When MoV6 (100) (space group #12) (d_slab = 17.8 Å) is calculated with v2-sregTM, the N(E) within ~0.2 eV of EF is 1.446 states/eV per atom.
We ran DFT (r2SCAN) on the (010) surface of LaPtAuAl5 (space group Imm2) (10.9 Å film) and found that its surface energy is 1.36 J/m².